DFT results

Zn4S2SeTe (R3m); HSE06; conduction-band effective mass: 0.16 m_0
SrCa2N2 (P-3m1); AM05; conduction-band effective mass: 0.26 m_0
MnGe2I6 (C2/m); SCAN+rVV10 (remark: doubtful); conduction-band effective mass: 1.36 m_0
AlB4N5 (Imm2); TASK; conduction-band effective mass: 0.38 m_0
strontium zinc oxide (SrZnO2) (R-3m); PBEsol+U; conduction-band effective mass: 0.48 m_0
Cs2AuI (Fm-3m); PBEsol; conduction-band effective mass: 0.35 m_0
CsKTe (P42/mmc); r²SCAN; conduction-band effective mass: 0.33 m_0
HgBeZnTe3 (P3m1); PBEsol; conduction-band effective mass: 0.07 m_0
Cs2HgSe (Fm-3m); mTASK; conduction-band effective mass: 0.42 m_0
HHgOF (Pnma); rMGGAC; conduction-band effective mass: 0.42 m_0
Cd2MgZn3Se6 (P1); r2SCAN+D3(BJ); conduction-band effective mass: 0.13 m_0
BaCaTiSnO6 (F-43m); WC (remark: doubtful); conduction-band effective mass: 3.04 m_0
FrCsAgGaCl6 (F-43m); PBEsol+SOC; conduction-band effective mass: 0.25 m_0
MgCd2PbSSe3 (Pm); PBEsol; conduction-band effective mass: 0.24 m_0
Cs3AgBr4 (Pm-3m); TASK; conduction-band effective mass: 0.53 m_0
Mg2Pb2SnS5 (R3m); PBEsol (remark: doubtful: the gap is so narrow that the bands may be inverted); conduction-band effective mass: 0.29 m_0
Ba4Sn3GeO12 (P1); HSE06; conduction-band effective mass: 0.48 m_0
ordered GaAs0.8Sb0.2 (Cm); r²SCAN; conduction-band effective mass: 0.04 m_0
Na2MgC2O6 (R-3m); r²SCAN; conduction-band effective mass: 0.88 m_0
Ca2Zn4S5Se (P3m1); r²SCAN; conduction-band effective mass: 0.22 m_0
Zn2HfO4 (Imma); TASK; conduction-band effective mass: 0.37 m_0
Ca2SeH2 (I4/mmm); HSE06 (remark: doubtful); conduction-band effective mass: 0.43 m_0
Li2ThGeSeS3 (Pm); PBEsol; conduction-band effective mass: 0.67 m_0
CuScTe2 (I-42d); r²SCAN; conduction-band effective mass: 1.46 m_0